Calculated properties

[r2SCAN] TiMn2Co4Sb3 (P3m1), neutral V_Co defect: change of the net moment by a vacancy = 0.93 μB
[r2SCAN] ScHf5Pd16Si7 (P4/mmm): bulk modulus = 190 GPa
[r2SCAN] FeNi2 (P2/m): volume = 10.9 Å³/atom
[HSE06] Li2CaAl4Te8 (P-4): calculated band gap = 2.73 eV
[HSE06] In7Ga8Al16SbO48 (P2): net magnetic moment = 0.00 μB/atom
[HSE06] ordered Mg0.5Zn0.5SiN2 (P21): volume = 10.4 Å³/atom
[r²SCAN+rVV10] Cd3Al2Sn3As8 (P-42m), (101) surface (remark: may be polar): surface energy = 0.75 J/m2
[r2SCAN] pentacopper silicide (P-62m), (10-10)-oriented surface: work function = 4.71 eV
[RPBE] Heusler Ni2ZnGe, (110)-oriented surface: adsorption energy of H by RPBE = -0.21 eV, adsorption energy of S by RPBE = -1.16 eV, adsorption energy of H less that of S by RPBE = 0.95 eV
[PBE0] Ca16BiSi7O31F (Cm): volume = 14.1 Å³/atom
[r²SCAN+rVV10] Au3Sn (P63/mmc), (0001)-oriented surface: surface energy = 0.68 J/m2
[r2SCAN] 27H-carborundum (P3m1): density = 3.21 g/cm³, energy above competing phases = 30 meV/atom, cohesive energy = 6.41 eV/atom; vs measured: SiC (4-layer polytype, P63mc): density = 3.21 g/cm³ (ceramic, sintered, mixed 4H/6H, powder with 0.6 wt% O); SiC (phase not stated): cohesive energy = 6.34 eV per atom
[r2SCAN] Y3Pd4 (R-3), elements: metals: energy of the cheapest swap of two unlike atoms = 1.85 eV
[r2SCAN] CeZr3C2N2 (R-3m): shear modulus = 150 GPa, Young's modulus = 361 GPa
[r2SCAN] iron thiochromite (C2/m), (20-1)-oriented surface: work function = 5.02 eV
[r2SCAN] Hf2TaW3 (P63/mmc), (11-23) surface: surface energy = 2.99 J/m2